{"formula": "Na2HgBi", "sg": "Cmcm, No. 63", "case": "on the lattice of Na2AuBi", "xc": "GGA-PBEsol", "⟨dNN⟩ [Å]": 3.043, "⟨dNN⟩ (Hg site, 4-fold coordination) [Å]": 2.966}
{"formula": "tungsten trioxide", "sg": "P-421m, No. 113", "case": "-2.25% biaxial strain in the (100) plane", "experimental value": "WO3 (P21/c): band gap = 2.7 eV (n-type)", "xc": "HISS", "calculated energy band gap [eV]": 3.29}
{"formula": "InGaB2N4", "sg": "I-42m, No. 121", "case": "+0.8% uniaxial strain along [001]", "xc": "PBEsol on HSE06 bands with spin–orbit coupling", "orientation-averaged electron mobility at 300 K [cm2/V·s]": 587.5, "electron mobility along the stress direction at 300 K [cm2/V·s]": 615.7, "μn (⊥ stress, avg., 300 K) [cm2/V·s]": 573.4, "orientation-averaged mobility of holes at 300 K [cm2/V·s]": 86.32, "300 K mobility of holes in the loading direction [cm2/V·s]": 85.26, "300 K mobility of holes averaged over directions perpendicular to the stress [cm2/V·s]": 86.85}
{"formula": "Au4In2SnBi3Sb2", "sg": "I-42m, No. 121", "xc": "GGA-PBEsol", "enthalpy of formation [eV/atom]": -0.06}
{"formula": "Al3PAs2", "sg": "Cmc21, No. 36", "xc": "r²SCAN", "enthalpy of formation [eV/atom]": -0.66}
{"formula": "LaRu2Al2B", "sg": "P4/mmm, No. 123", "xc": "GGA-PBEsol", "enthalpy of formation [eV/atom]": -0.61}
{"formula": "CuNb2S5O", "sg": "P1, No. 1", "xc": "PBEsol+DMFT", "largest long-lived d-shell local moment in the paramagnetic state [μB]": 0.063, "largest instantaneous d-electron local moment [μB]": 1.603, "quasiparticle mass enhancement": 1.009}
{"formula": "In3AlO6", "sg": "P-6m2, No. 187", "case": "-0.8% uniaxial strain along [11-20]", "xc": "evGW0@r2SCAN", "calculated energy band gap [eV]": 2.93}